Task: estimate the HSE06//r²SCAN+rVV10 result for the reaction OH(surface) + 1/2 F2(g) → F(surface) + 1/2 O2(g) + 1/2 H2(g) on hydroxylated α-Al2O3(0001), with 15.3 bridging OH per nm², after replacing 10.2 OH per nm² by F (1.37 nm² cell) (remark: not checked against measurements).
Answer: coverage-averaged reaction energy, 0 → this coverage -0.87 eV

Q: What does optB88-vdW//rev-vdW-DF2 give for the reaction Ir(MeCp)(chd)* + H* → Ir(chd)* + MeCpH* on Ir(211) (MeCpH: 1-methylcyclopentadiene, chd: 1,3-cyclohexadiene) (remark: this method puts whole depositions too far uphill)?
A: The ΔEr (each adsorbed species calculated separately) is -1.16 eV.

Q: What does PBE0-D3(BJ)//ωB97X-D3(BJ) give for the gas-phase ion-pair formation e⁻ + Ge(O)H → GeO⁺ + H⁻ + e⁻ (remark: not checked against measurements)?
A: The thermochemical threshold Eth(0 K) is 10.86 eV.

Task: estimate the r2SCAN result for an In atom (with a share of the trapped electrons; neighbours O at 2.15, 2.22, 2.23 and 2.23 Å; nearest metal Ga at 2.71 Å; 5.23 Å from the defect) at an O vacancy holding one H (charge -1; as H on metal; the missing O was bonded to 2 Ga and 1 Zn; nearest metals Zn at 1.7 Å, Ga at 1.7 Å, Ga at 2.9 Å, Ga at 3.5 Å and In at 3.8 Å) in amorphous InGaZnO₄ with a low mass density of 4.75 g cm⁻³ (remark: not checked against measurements; a learned potential made the glass; metals trap two of the electrons, and in HSE06 such forms are almost never as stable as charge +1; without the cell's charged background, about 0.2 eV higher per unit of positive charge; with the core hole its sign may differ).
Answer: In 1s binding energy shift without final-state effects, relative to the In average in the defect-free film -0.03 eV and defect-induced initial-state shift in the In 1s binding energy of the same atom -0.20 eV

Q: What does ωB97M-V/SMD//B3LYP-D4 give for Si–N bond cleavage by H₃PO₄ at Si(NH₂)₂-NH in the Si(NH₂)₂NH(SiH₂NH)₂ ring (silicon nitride cluster model) in aqueous solution (3 additional explicit water molecules, 1 M etchant, associative mechanism) (remark: this method missed its lab check)?
A: The electronic energy change on forming the reactant complex from the isolated reactants is -78.5 kJ/mol, the Eel(TS1, Si-O formation) − Eel(separated reactants) is -70.2 kJ/mol, the electronic energy of adduct IM1 with respect to the separated reactants is -98.9 kJ/mol, the electronic energy of TS2 (H transfer) relative to the separated reactants is -95.0 kJ/mol, the Eel(INT2, adduct) − Eel(separated reactants) is -134.5 kJ/mol and the electronic energy change from the separated reactants to transition state 3 (Si-N bond dissociation) is -114.1 kJ/mol.

Q: What does HSE06 give for magnesium incorporated on the indium sublattice complexed with fluorine incorporated on the oxygen sublattice (Mg_In–F_O) in cubic diindium trioxide (charge +1, spin 1/2, on the In site with 6 O at a mean 2.18 Å, about C1 symmetry, nucleus: O with 4 In at 2.14 to 2.30 Å, 2.7 Å from the atom with the most spin)?
A: The ¹⁷O principal hyperfine coupling constant (smallest in magnitude) is 2.31 MHz, the principal component of A(¹⁷O) with the second-largest magnitude is 2.68 MHz, the ¹⁷O principal hyperfine coupling constant (largest in magnitude) is -41.5 MHz and the core-polarization contribution to the ¹⁷O isotropic hyperfine coupling constant is 12.6 MHz.

Q: What does r2SCAN give for interstitial oxygen complexed with silicon incorporated on the hafnium sublattice (Oᵢ–Si_Hf) in monoclinic hafnium(IV) oxide (#14) (charge +1, at a 3-fold site of O, C1 symmetry, local vibrational mode: the only one, mainly a stretch of O-O)?
A: The KE(defect O)/KE(mode) is 0.49 and the normalised kinetic energy distribution (KED) weight in the mode for a neighbouring O atom 1.35 Å away from the defect's O is 0.49.

Task: estimate the r²SCAN + T-matrix and Boltzmann transport result for Cd on Ga's site in zinc-blende GaAs (F-43m) (charge -1, no free-carrier scattering, 1e20 defects/cm³, 300 K, relaxation-time approximation) (remark: this method missed its lab check on dopants that give free carriers; the defect's scattering is probably a little low).
Answer: cut-off frequency below which phonon modes account for 50% of the lattice heat conduction 1.5 THz and cutoff phonon mean free path for 50% accumulation of κ_lat 140 nm

Task: estimate the r²SCAN on r²SCAN+rVV10 geometries result for wurtzite AlN with a proton bonded to N at its 180° (112̄0) domain wall (a-plane (armchair) inversion domain boundary, q = +1, one defect in every 107 Å² of boundary, no bowing during motion) (remark: not checked against measurements).
Answer: domain-wall motion barrier without the defect, for the same wall area 2.048 eV

Q: What does r²SCAN+rVV10 give for Mo_5/CoSi₂(111) (bare, Si-Co-Si-terminated) (energetically best arrangement flat on the substrate) (remark: the flat form isn't level)?
A: The d_min(Mo-Mo) in the cluster is 2.24 angstrom, the minimum distance to surface Si atoms is 2.43 angstrom, the qB(cluster) is 1.19 e, the Σm_Hirshfeld over the cluster atoms (spin only) is 0.4 μ_B and the binding energy of the cluster to the surface, relative to the free cluster in the same frozen geometry (positive if bound) is 18.73 eV.

Task: estimate the PBE0-D3(BJ)//ωB97X-D3(BJ) result for the gas-phase electron-impact dissociative ionization e + TeOF₃ → TeOF₂⁺ + F + 2e (remark: not checked against measurements).
Answer: thermochemical threshold Eth(0 K) 12.86 eV

Task: estimate the PBEsol on rescaled r²SCAN geometries result for B bound to the Ru vacancy in ruthenium monosilicide (#221) (B next to 2 Si and 4 Ru, host Si displaced off the lattice sites, including the vacancy's formation, B taken from B2H6 with release of H2, removed Ru referred to the pure element) (remark: not checked against measurements).
Answer: dissolution energy neglecting zero-point vibrations 4.07 eV and E_sol incl. r2SCAN ZPE 3.76 eV

Task: estimate the transition-state theory on ωB97M-V//r²SCAN+rVV10 result for the reaction O-H* + Ru(EtCp)2 → O-Ru(EtCp)* + EtCpH (Ru(EtCp)2 = bis(ethylcyclopentadienyl)ruthenium) on methylated amorphous SiO2 (a model of SiOCH), with 2.8 Si-CH3 and 1.4 OH per nm² (1.45 nm² cell, gas at 10 Pa) (remark: r2SCAN+rVV10 missed its lab check on sticking probabilities; a higher saddle may lie on the way; one patch of a glass that a learned potential made; the product can fall back, so it assumes a further step that takes 1 s; the slab may have a lower form).
Answer: log10(r_net / s⁻¹) per site at 150 °C, competing reactions neglected -19.5, log10(r_net / s⁻¹) per site at 250 °C, competing reactions neglected -15.1, log10(r_net / s⁻¹) per site at 350 °C, competing reactions neglected -12.5 and log10(r_net / s⁻¹) per site at 450 °C, competing reactions neglected -10.9

Q: What does r²SCAN-D4//PBE0-D3(BJ) give for the gas-phase reaction Rh(tfac)3 → Rh(tfac)2 + tfac (tfac: trifluoroacetylacetonato) (remark: not checked against measurements)?
A: The bond dissociation enthalpy (BDE) at 298 K is 321.1 kJ/mol.

Q: What does r²SCAN+rVV10 give for initially bare anatase TiO2(101), after adsorbing 3.4 HF per nm² (1.16 nm² cell) (remark: a rebuilt layer, which a real surface needn't reach)?
A: The avg. Bader partial charge, added F on 1 Ti is -0.63 e and the mean bonded F-Ti interatomic distance, added F attached to 1 Ti is 1.787 angstrom.

Q: What does ωB97M-V/SMD//B3LYP-D4 give for the first intermediate in the aqueous cleavage of the Sn-O bond of Sn(CH3)(OH)2-OSn(OH)2CH3 (a cluster model of a tin-oxo resist) by HF2⁻ with NH4⁺ (3 further explicit waters, etchant at 1 mol/L, its parts already together, a path on which the metal first binds the new group; at this point: with the bond whole and a new group other than water on the metal)?
A: The Sn-O Wiberg bond order (bond to the leaving group) is 0.65, the q_IAO(central Sn) is 1.87 e, the leaving-oxygen IAO charge is -1.00 e and the Sn–F Wiberg index for the newly created bond is 0.42.

Task: estimate the RPBE on r²SCAN geometries result for silicon on the molybdenum sublattice at the γus configuration for (112) slip by 1/2[111̄] in molybdenum (#229) (remark: not checked against measurements).
Answer: ΔE_seg (site adjacent to the fault plane, nearest position, negative = segregation favored) -0.733 eV

Q: What does PBEsol on rescaled r²SCAN geometries give for a freestanding [110]-oriented nanowire, 0.95 nm in diameter, of scandium trialuminide (#221) (24 atoms per unit cell, composition Al₁₈Sc₆)?
A: The N(EF) is 0.479 states/(eV atom).

Task: estimate the HSE06 on r²SCAN+rVV10 geometries result for polar orthorhombic (Pca21) ZrO2 with Y on 6.25% of the cation sites and compensating vacancies on 1.56% of the O sites (clamped to the polar phase's (001) plane at 0% biaxial strain, in its own lowest orientation, one quasi-random Zr30Y2O63 cell) (remark: not checked against measurements).
Answer: highest occupied state relative to that of the polar Pca2_1 film (anion alignment) 0.00 eV and conduction band minimum relative to that of the polar Pca21 film (aligned at the anions) 0.00 eV

Task: estimate the r²SCAN+rVV10 result for the etch step *AgBr + *Br → AgBr2(g) (the Ag is an adatom, and takes Br from the terrace) on Ag(111) with 3.5 Br/nm² on the terrace (1.15 nm² surface cell) (remark: not checked against measurements; another form of the site takes a further ligand with no barrier; the open-shell product is less sure).
Answer: overall activation energy with desorption included, taken as the largest climb from any state to a later one 3.67 eV

Q: What does r²SCAN+rVV10 give for a shorted capacitor of wurtzite AlN (0001) between VN(001) electrodes (8 cation planes thick, rock-salt VN strained to fit the film, abrupt single-domain model) (remark: the same calculation in HSE06 missed its lab check; the electrode is strained by up to 7.3%; an electrode reconstructed; sensitive to spin)?
A: The electron SBH at the interface on the tail side of the polarization vector is 2.00 eV, the n-type SBH (polarization into the interface) is 2.11 eV, the Φp (P pointing away from the interface) is 2.94 eV and the hole injection barrier at the electrode to which the polarization points is 2.82 eV.

Task: estimate the r²SCAN+rVV10 result for Pca2₁ HfO₂ with 3.12% Sr on cation sites, compensated by vacancies on 1.56% of O sites (Hf₃₁SrO₆₃ SQS supercell, one configuration, matched to the polar phase's (111) plane at +2% biaxial strain, own lowest-energy orientation) (remark: not checked against measurements).
Answer: minimum pseudocubic lattice parameter 5.065 angstrom, intermediate pseudocubic lattice parameter 5.099 angstrom and long-axis lattice parameter of the pseudocubic cell 5.290 angstrom

Task: estimate the r²SCAN+rVV10 result for H2O2 adsorbed on Si(100)-(2×1), with one NH2 and one H on each dimer, and every NH2 on the same side of the row (coverage 0.85 per nm², intact) (remark: at best metastable, as a reacted form is lower in r2SCAN+rVV10).
Answer: adsorbate net charge from Bader analysis -0.08 e and ΔE_vac on adsorption 0.07 eV

Task: estimate the scalar-relativistic MP2 result for the Ru–Pt pair (neutral atoms, isolated) (lowest-lying state found, measured from the free-atom dissociation limit) (remark: not checked against measurements; lacks spin-orbit coupling, which matters here; less sure, as one determinant describes the pair poorly).
Answer: energy relative to the separated atoms at R = 2.2 Å -2.910 eV